Simulation summary

Calculations on indium in place of an nickel atom in amorphous Ni60Nb40 (averaged over the different sites) with r2SCAN (remark: a learned potential made the glass) yield a net Bader charge of In of -0.15 e, a V_Bader(In) of 17.5 Å3, a μ(In) of 0 Bohr magnetons and a nearest-neighbor distance of In of 2.50 Å.
With r2SCAN, we obtain for F at the N position next to In at the Ga position (F_{N}–In_{Ga}) in wurtzite GaN (P6_3mc, #186) (charge 0, atom: In with 3 N at 2.17 to 2.19 Å, 1 F at 2.74 Å and 1 Ga at 2.80 Å, part of the defect) an In Bader charge q (ground state) of 0.94 e.
With r2SCAN on r2SCAN+rVV10 geometries, we obtain for a surface In atom (bonded to 5 O, and to F of the adsorbate; 0.8 Å below the adsorbate-free surface's top heavy atom; one of 2 alike) beside reacted F2 (split into 2 × F (on In)) on pristine bixbyite-type In2O3(111) (at a coverage of 0.56/nm²) (remark: other products may be lower) a ground-state q_Bader(In) of 1.94 e, a q_Bader(In) with the core hole (hole charge included) of 2.37 e and an initial-state ΔBE(In 3d5/2) range across like atoms (max − min) of 0.16 eV.
Calculations on an extra In atom in amorphous W4N (relaxed from the largest voids, mean over sites) with r2SCAN (remark: a learned potential made the glass) yield a q_Bader(In) at the energy minimum of 0.15 e, an In Bader volume at the local minimum of 16.5 Å3, an atomic magnetic moment of In at a local energy minimum of 0 Bohr magnetons and a shortest interatomic distance from In after relaxation of 2.52 Å.
With r2SCAN, we obtain for In at the Hf position (In_{Hf}) in HfN (Fm-3m, #225) an In Bader charge of 1.66 e, an In magnetic moment of 0 Bohr magnetons, a relaxation volume of 2.7 Å3 and a d_min(In-N) of 2.27 Å.
Calculations on In migration by the vacancy mechanism in RhAl (Pm-3m) (on Rh's site, paired with a vacancy of Rh) with r2SCAN yield a QB(In, TS) from Bader charge analysis of -0.47 e, an In magnetic moment at the saddle point of 0 Bohr magnetons, a relaxation volume ΔV_rel at the transition state of 13.2 Å3, a shortest In-Al interatomic distance at the saddle point of 2.69 Å and a shortest In-Rh interatomic distance at the saddle point of 2.85 Å.
Calculations on Os on Ga's site in CuAu-I ordered InGaAs2 (P-4m2) (In and Ga in alternate (001) planes (the real alloy is mostly random), charge +1, atom: In with 4 As at 2.62 to 2.68 Å, 4.2 Å from the defect) with r2SCAN yield an In Bader charge q (ground state) of 0.69 e and a change in In Bader charge relative to the perfect crystal of -0.02 e.